DFT results

## Ba3MgW2O9 (C2)
r2SCAN+U results
separation of the two highest valence bands in the VBM spin channel: 0.13 eV

## LiEu2(CN2)Br3 (Fd-3m)
r²SCAN results
separation of the two highest valence bands in the VBM spin channel: 0.00 eV

## Rb3KF6 (C2/m)
r²SCAN results
separation of the two highest valence bands in the VBM spin channel: 0.05 eV

## strontium copper tungstate (C2/m)
r²SCAN results
separation of the two highest valence bands in the VBM spin channel: 0.48 eV

## Cu2Mg(PO4)2 (C2)
r²SCAN results
separation of the two highest valence bands in the VBM spin channel: 0.06 eV

## Ag2MnCl4 (I-42m)
r2SCAN+U+rVV10 results
separation of the two highest valence bands in the VBM spin channel: 0.00 eV

## NiCo3O8 (Cmc21)
r2SCAN+U results
separation of the two highest valence bands in the VBM spin channel: 0.04 eV

## C12H6MnN2O4 (C2/c)
r2SCAN+rVV10 results
separation of the two highest valence bands in the VBM spin channel: 0.00 eV

## Li3Ca2OsO6 (C2/m)
r²SCAN results
separation of the two highest valence bands in the VBM spin channel: 0.00 eV

## TlMnCl4 (Cccm)
r2SCAN+U+rVV10 results
separation of the two highest valence bands in the VBM spin channel: 0.00 eV

## Rb3Ce3ThSe8 (R-3m)
r2SCAN+rVV10 results
separation of the two highest valence bands in the VBM spin channel: 0.00 eV
energy distance to the opposite-spin VBM: 0.02 eV

## Y2CoGeO6 (P21/c)
r2SCAN+U results
separation of the two highest valence bands in the VBM spin channel: 0.03 eV

## C6H10CoO6 (C2/c)
r2SCAN+U+rVV10 results
separation of the two highest valence bands in the VBM spin channel: 0.03 eV

## Gd2GeAt2 (P-3m1)
r2SCAN+rVV10 results
separation of the two highest valence bands in the VBM spin channel: 0.00 eV

## C3H8Cl5N2NaO2Os (P-1)
r2SCAN+rVV10 results
separation of the two highest valence bands in the VBM spin channel: 0.00 eV

## Ce2Si2O7 (P21/c)
r2SCAN+U results
separation of the two highest valence bands in the VBM spin channel: 0.00 eV
energy distance to the opposite-spin VBM: 2.92 eV